Calculated properties

aqueous oxidation of the Si-H bond of Si(OSiH3)2(SiH3)-H (a cluster model of silicon's native oxide) by peracetic acid, with 3 extra water molecules treated explicitly, 1 mol L⁻¹ etchant, oxidation via a multistep mechanism by PBE0-D3(BJ)/SMD//B3LYP-D4 (remark: this method missed its lab check) → Gibbs energy barrier at 25 °C (largest rise from the reactants or any minimum reached first) 85.9 kJ/mol, log10 of the Eyring rate per bond in s⁻¹ (25 °C, 1 mol/L of etchant) -2.2
aqueous oxidation of the Si-H bond of Si-H on the dimer of a nine-atom cage cut from Si(100) and capped with H (a cluster model of silicon) by H2O2, with 3 extra water molecules treated explicitly, 1 mol L⁻¹ etchant, oxidation via a multistep mechanism by LC-ωPBE-D3(BJ)/SMD//B3LYP-D4 (remark: this method missed its lab check) → Gibbs energy barrier at 25 °C (largest rise from the reactants or any minimum reached first) 160.2 kJ/mol, log10 of the Eyring rate per bond in s⁻¹ (25 °C, 1 mol/L of etchant) -15.3
Si–F cleavage reaction of Si(OH)₂F-F with OH⁻ in water, with 3 extra explicit water molecules and 1 M etchant, via an associative route by r2SCAN-D4/SMD//B3LYP-D4 (remark: this method missed its lab check) → Gibbs energy barrier at 25 °C (largest rise from the reactants or any minimum reached first) 49.3 kJ/mol, log10 of the Eyring rate per bond in s⁻¹ (25 °C, 1 mol/L of etchant) 4.2
reaction of the OH⁻ anion with Si(SiH₃)₂(OH)–GeH₃ (model compound for SiGe) that cleaves the Si–Ge linkage in water, adduct-free direct pathway, 1 M etchant, 3 added explicit waters by ωB97M-V/SMD//B3LYP-D4 (remark: this method missed its lab check; ωB97M-V's barriers for Ge and SiGe are far above those from measured etch rates) → Gibbs energy barrier at 25 °C (largest rise from the reactants or any minimum reached first) 56.5 kJ/mol, log10 of the Eyring rate per bond in s⁻¹ (25 °C, 1 mol/L of etchant) 2.9, log10 of the second-order Eyring rate constant per bond in L mol⁻¹ s⁻¹ (25 °C, dilute limit) 5.9
HF attack on a Ge(OH)₂F-OGe(OH)₃ cluster representing GeO₂ with Ge–O bond rupture in aqueous medium, with 3 extra explicit water molecules and 1 M etchant, via an associative route by ωB97M-V/C-PCM//B3LYP-D4 (remark: this method missed its lab check) → Gibbs energy barrier at 25 °C (largest rise from the reactants or any minimum reached first) 24.9 kJ/mol, log10 of the Eyring rate per bond in s⁻¹ (25 °C, 1 mol/L of etchant) 8.4
Si(NH₂)₂F-NHSiH₃ + H₃O⁺ acid hydrolysis reaction in water (Si–N cleavage, silicon nitride cluster model), no further explicit waters, etchant at 1 mol/L, an alternative to the lowest path found, associative path by LC-ωPBE-D3(BJ)/SMD//B3LYP-D4 (remark: this method missed its lab check; with so few waters the separated reactants lie too high, so the etchant seems too reactive; ωB97M-V's Si-N barriers are far below those from measured etch rates) → Gibbs energy barrier at 25 °C (largest rise from the reactants or any minimum reached first) 137.4 kJ/mol
the aqueous oxidation of the Si-C bond of Si(OH)3-CH3 (a cluster model of a low-k organosilicate) by H2O2, 3 further explicit waters, etchant at 1 mol/L, multistep oxidation by r2SCAN-D4/SMD//B3LYP-D4 (remark: this method missed its lab check) → Gibbs energy barrier at 25 °C (largest rise from the reactants or any minimum reached first) 118.5 kJ/mol, log10 of the Eyring rate per bond in s⁻¹ (25 °C, 1 mol/L of etchant) -8.0
neutral Si–Ge bond hydrolysis in SiH(OH)₂–GeH₃ (SiGe cluster model) in water, associative mechanism, in pure water, 3 extra water molecules treated explicitly by r2SCAN-D4/SMD//B3LYP-D4 (remark: this method missed its lab check; a lower path may exist; ωB97M-V's barriers for Ge and SiGe are far above those from measured etch rates) → Gibbs energy barrier at 25 °C (largest rise from the reactants or any minimum reached first) 70.2 kJ/mol, log10 of the Eyring rate per bond in s⁻¹ (25 °C, in pure water) 0.5
oxidation of the Ge–H bond in the germanium cluster model GeH(GeH₃)₂-H by HO₂⁻ in water, 1 further explicit water, etchant at 1 mol/L, one-step oxidation by r2SCAN-D4/SMD//B3LYP-D4 (remark: this method missed its lab check; with so few waters the separated reactants lie too high, so the etchant seems too reactive; ωB97M-V's barriers for Ge and SiGe are far above those from measured etch rates) → Gibbs energy barrier at 25 °C (largest rise from the reactants or any minimum reached first) 78.7 kJ/mol, log10 of the Eyring rate per bond in s⁻¹ (25 °C, 1 mol/L of etchant) -1.0
the aqueous cleavage of the Ta-O bond of TaO(OH)2-OTaO(OH)2 (a cluster model of Ta2O5) by H2SO4, 3 further explicit waters, etchant at 1 mol/L, its parts already together, an alternative to the lowest path found, a path on which the metal first binds the new group by PBE0-D3(BJ)/SMD//B3LYP-D4 (remark: this method missed its lab check; rough, as a constrained structure stands in for a saddle; the metal has fewer neighbors than in many solids, so may react far more easily than its film; the metal may hold too few waters; ωB97M-V's barriers on metals are below measured ones; forms with a further bridge, which can be much lower, were left out) → Gibbs energy barrier at 25 °C (largest rise from the reactants or any minimum reached first) 60.1 kJ/mol
F⁻ attack on a Ge(SiH₃)(OH)₂-SiH₃ cluster representing SiGe with Ge–Si bond rupture in aqueous medium, with 4 extra explicit water molecules and 1 M etchant, via an associative route by PBE0-D3(BJ)/SMD//B3LYP-D4 (remark: this method missed its lab check; ωB97M-V's barriers for Ge and SiGe are far above those from measured etch rates) → Gibbs energy barrier at 25 °C (largest rise from the reactants or any minimum reached first) 127.7 kJ/mol, log10 of the Eyring rate per bond in s⁻¹ (25 °C, 1 mol/L of etchant) -9.6
the aqueous cleavage of the Si-O bond of Si(OSiH3)2(CH3)-OSiH3 (a cluster model of a low-k organosilicate) by HO2⁻ (keeping its O-O bond), 3 further explicit waters, etchant at 1 mol/L, associative path by ωB97M-V/SMD//B3LYP-D4 (remark: this method missed its lab check) → Gibbs energy barrier at 25 °C (largest rise from the reactants or any minimum reached first) 57.6 kJ/mol, log10 of the Eyring rate per bond in s⁻¹ (25 °C, 1 mol/L of etchant) 2.7, log10 of the second-order Eyring rate constant per bond in L mol⁻¹ s⁻¹ (25 °C, dilute limit) 2.7